DFT results

Within hybrid DFT (HSE06), HfO2:Y (Pca2₁, 18.8% cation-site substitution, 4.69% of O sites vacant for charge balance) (stress-free, one quasi-random Hf26Y6O61 cell) (remark: not checked against measurements; the polar phase is strongly distorted) is found to have a one third of the trace of the optical dielectric tensor of 4.24.

S substituting for Al at the coincidence interface of NiAl(110) with O-terminated α-quartz SiO2(0001) (one solute atom per 1.74 nm², matched at 15:8 surface cells, rotated by 30°, SiO2 strained by 2.9% and 0.8%) was studied in DFT (PBEsol) (remark: not checked against measurements; an idealized interface, with no sites tried inside the SiO2; the partner has distorted; a lower, rearranged form isn't counted; the solute relaxes over 1 Å off that site), where its min E_seg vs. substitutional solute in bulk NiAl (E_seg < 0: segregation favored) equals -2.07 eV.

Within DD-RSH-CAM, Nb on Ti's site in tetragonal PbTiO3 in P4mm (remark: this method missed its lab check on levels) is found to have a ZPL (h⁺ capture at q = 0) of 3.08 eV, a relaxation energy for hole capture in charge state 0 of 1.02 eV, a mean phonon energy of the q → q + 1 hole-capture transition with q = 0 of 84 meV, a S (Huang–Rhys, lower bound) for h⁺ capture at q = 0 of 12.1, a classical barrier for nonradiative hole capture in charge state 0 of 1.05 eV and an emission maximum assuming radiative hole capture by a center of charge 0 of 2.07 eV.

Within LAK + Boltzmann transport with a constant relaxation time, orthorhombic Ga3Pt5 in #65 (r2SCAN structure, axes c < a < b) (remark: the same calculation in r2SCAN missed its lab check on Hall coefficients for a constant mean free path; the lattice has imaginary phonons at 295 K in one or more functionals; so anisotropic that a polycrystal's value can lie far from the mean) is found to have an ordinary Hall coefficient R0 at 295 K in a weak field parallel to a (negative for electron-like carriers) of -1.39 ×10⁻¹⁰ m³/C, a weak-field ordinary Hall coefficient at 295 K with the magnetic field along the b axis of -1.86 ×10⁻¹⁰ m³/C, a weak-field ordinary Hall constant at 295 K for a c-axis field (positive if hole-like) of -0.301 ×10⁻¹⁰ m³/C and an ordinary Hall coefficient R0 in the weak-field limit at 295 K, averaged over directions (negative for electron-like carriers) of -1.18 ×10⁻¹⁰ m³/C.

the gas-phase reaction HfCp(NMe2)3 + HF → HfF(NMe2)3 + CpH was studied in transition-state theory on CCSD(T)//PBE0-D3(BJ) (remark: not checked against measurements; the barrier from the reactants' complex may be much higher), where its log10 of the pseudo-first-order rate coefficient (s⁻¹) at 200 °C under 100 Pa of the co-reactant equals -2.3, its log10 of the pseudo-first-order rate coefficient (s⁻¹) at 300 °C under 100 Pa of the co-reactant equals -1.5 and its log10 of the pseudo-first-order rate coefficient (s⁻¹) at 400 °C under 100 Pa of the co-reactant equals -0.9.

An ordered monolayer of the amine C4H11N (R-NH2 → RNH2*, R = butyl) on (100) face of bare copper (5.26 molecules per nm², 2 per cell) was studied in optB88-vdW on rev-vdW-DF2 geometries (remark: not checked against measurements; noisy by about 0.05 eV), where its work function Φ of the uncoated substrate equals 4.83 eV.

An O atom (neighbours Ga at 1.82 Å (which has 5 O), Zn at 1.91 Å (4 O), Zn at 2.07 Å (5 O)) in amorphous In-Ga-Zn-O (In:Ga:Zn = 1:3:2) (defect-free, quenched sample 4, 1 eV broadening, energy scale calibrated to ZnO's measured peak) was studied in r2SCAN with half a core hole (remark: such values missed their lab check; a learned potential made the glass), where its O K-edge XANES onset energy at σ = 0.25 Mb equals 532.17 eV, its centroid energy of the O K-edge absorption spectrum between 528 and 548 eV equals 538.99 eV, its O K-edge XANES peak energy (peak 1 of 4) equals 534.6 eV, its energy position of oxygen K-edge XANES peak 2 of 4 equals 537.0 eV, its O K-edge XAS peak energy E_peak (3rd of 4) equals 539.7 eV and its O K-edge XAS peak position (4th of 4 peaks) equals 546.2 eV.

Within DFT (PBEsol), Hf0.5Zr0.5O2:Y (Pca2₁, 6.25% cation-site substitution, 1.56% of O sites vacant for charge balance) ((001) film at -1% biaxial strain, one quasi-random Hf15Zr15Y2O63 cell, single domain, axis 1 the long one and 3 along the polarization as counted from fluorite) (remark: not checked against measurements) is found to have a piezoelectric constant e33 of -1.06 C/m², a piezoelectric constant e31 of -0.82 C/m², a piezoelectric constant e32 of -1.48 C/m², a piezoelectric constant e15 of -0.07 C/m² and a piezoelectric constant e24 of 0.77 C/m².

Within HSE06-D3//r2SCAN+rVV10, AlCl3 adsorbed on hydroxylated monoclinic HfO2(001), with 7.6 bridging OH per nm² (coverage 0.95 per nm², reacted: split into AlCl2 (on Hf and O) and Cl (on Hf), 1 Al-Cl bond opened) (remark: not checked against measurements; counts from the monomer, though the vapour can be largely dimers; other products may be lower) is found to have a ΔE_ads, reactive, from the gas phase (exothermic < 0) of -3.52 eV.

Within DFT (r2SCAN), an In atom (bonded to 6 O; 2.72 Å from the defect) (the lower in coupling of 2 such) at interstitial H (charge +1; as a hydroxyl; nearest metals In at 2.7 Å, In at 2.7 Å, In at 2.7 Å, In at 2.8 Å and In at 2.9 Å) in amorphous In2O3 (remark: such values missed their lab check, which had only other elements; a learned potential made the glass; the sign means little, as η is near 1) is found to have an indium-115 quadrupolar coupling C_Q of -164 MHz and an electric-field-gradient (EFG) asymmetry η of 0.98.

An O atom (bonded to 4 In; 2.87 Å from the defect) at an O vacancy holding one H (charge +1; as H on metal; the missing O was bonded to 2 In and 1 Zn; nearest metals In at 2.0 Å, Zn at 2.1 Å, In at 2.1 Å, Ga at 3.5 Å and In at 3.5 Å) in amorphous In-Ga-Zn-O (In:Ga:Zn = 4:2:3) was studied in LAK on r2SCAN geometries (remark: such values missed their lab check; a learned potential made the glass), where its C_Q (e²qQ/h) of ¹⁷O equals 2.31 MHz.

Within DFT (PBEsol), ZrO2:Pr (Pca2₁, 6.25% cation-site substitution, 1.56% of O sites vacant for charge balance) (stress-free, one quasi-random Zr30Pr2O63 cell, single domain, axis 1 the long one and 3 along the polarization as counted from fluorite) (remark: not checked against measurements) is found to have a piezoelectric constant e33 of -1.62 C/m², a piezoelectric constant e31 of -1.42 C/m², a piezoelectric constant e32 of -1.79 C/m², a piezoelectric constant e15 of -0.25 C/m² and a piezoelectric constant e24 of 0.74 C/m².

tetragonal P42/nmc Hf0.5Zr0.5O2 with Al substituting 12.5% of the cation sites and F substituting 6.25% of the anion sites (stress-free, one quasi-random Hf14Zr14Al4O60F4 cell) was studied in HSE06 on r2SCAN+rVV10 geometries (remark: the same calculation in r2SCAN+rVV10 missed its lab check; a more distorted form of the stress-free polar phase is lower; the tetragonal cell is distorted, and is tetragonal only on average), where its energy relative to the polar o-phase (Pca2_1) equals -22.2 meV per formula unit.

Within DFT (r2SCAN), the 0.5 point of the 1/3[1-100] slip path on (0001) in random hcp Ru0.667Ir0.333 (without segregation) (remark: rough) is found to have an increase in separation across the fault, along the fault normal of 0.11 Å.

the post-reactive complex for B(CH3)3 + BH3 → BH(CH3)2 + BH2CH3 (ligand exchange, gas phase) (singlet) was studied in PBE0-D3(BJ)//ωB97X-D3(BJ) (remark: not checked against measurements), where its enthalpy at 298 K with respect to the infinitely separated reactants equals -141.9 kJ mol⁻¹.

Within ωB97X-D3(BJ), gaseous OH⁺ (triplet, cation of: hydroxyl radical) is found to have a r(O-H) of 1.038 Å.